Calculated properties

When ordered In0.8Ga0.2N (space group Pna2_1) is calculated with r2SCAN+rVV10, the density is 6.85 g/cm^3, the decomposition energy ΔE_d (compound minus competing phases) is 12 meV atom⁻¹ and the E_coh is 4.01 eV atom⁻¹.